Calculated properties

Q: What does r2SCAN ΔSCF give for Tc on Ga's site in zinc-blende GaP in F-43m (charge 0, atom: P with 1 Tc at 2.29 Å and 3 Ga at 2.38 Å, 2.3 Å from the defect) (remark: such values missed their lab check, which had only other elements; one k-point can split like atoms by about 0.3 eV)?
A: The EB(P 2p) − EB(P 2p, perfect crystal) is 0.00 eV, the initial-state component of the phosphorus 2p XPS chemical shift, referenced to the defect-free host is 0.06 eV and the ΔEB(P 2p) due to final-state effects (vs. the pristine host) is -0.06 eV.

Q: What does PBEsol ΔSCF on r2SCAN geometries give for P_In–S_P in indium(III) phosphide (charge +1, atom: P with 3 P at 2.25 Å, part of the defect) (remark: such values missed their lab check, which had only other elements; one k-point can split like atoms by about 0.3 eV)?
A: The EB(P 2p) − EB(P 2p, perfect crystal) is 1.70 eV.

Task: estimate the r2SCAN ΔSCF result for P_Si–P_Si in zircon (ZrSiO4) (charge 0, atom: P with 4 O at 1.53 to 1.55 Å, part of the defect) (remark: such values missed their lab check, which had only other elements).
Answer: P 2p BE shift referenced to the phosphorus-on-silicon defect with charge +1 -0.28 eV, initial-state contribution to the P 2p core-level shift relative to substitutional P on the Si site in charge state +1 -0.28 eV and final-state relaxation contribution to the P 2p BE shift (reference: P on the Si sublattice at charge +1) 0.00 eV

Q: What does r2SCAN ΔSCF give for As_Te–P_Te in cadmium telluride (charge +2, atom: P with 1 As at 2.34 Å and 3 Cd at 2.50 to 2.60 Å, part of the defect) (remark: such values missed their lab check, which had only other elements)?
A: The P 2p BE shift referenced to the phosphorus-on-tellurium defect with charge -1 is 1.58 eV, the initial-state contribution to the P 2p core-level shift relative to substitutional P on the Te site in charge state -1 is 1.54 eV and the final-state relaxation contribution to the P 2p BE shift (reference: P on the Te sublattice at charge -1) is 0.04 eV.

Task: estimate the HSE06 ΔSCF on r2SCAN geometries result for C_Si–P_Si in 4H-silicon carbide in P6_3mc, no. 186 (4H polytype, charge -1, on the Si site with 4 C at 1.88 to 1.89 Å, atom: P with 4 C at 1.70 to 1.84 Å, part of the defect) (remark: such values missed their lab check, which had only other elements).
Answer: P 2p BE shift referenced to the phosphorus-on-silicon defect with charge +1 -1.30 eV